- NiSi2 [Fm-3m, No. 225], random distribution of Ni on the Si sublattice, 2.9 per 100 lattice sites, or 4% of the Si sites: PBEsol shortest Ni–Ni distance 2.44 Å, minimum interatomic distance r_min for Ni-Si pairs 2.21 Å, shortest Si–Si distance 2.59 Å
- Ni2Al3 [P-3m1, No. 164], random distribution of Ni on the Al sublattice, 6.0 per 100 lattice sites, or 10% of the Al sites: PBEsol shortest Ni–Ni distance 2.33 Å, minimum interatomic distance r_min for Ni-Al pairs 2.31 Å, shortest Al–Al distance 2.66 Å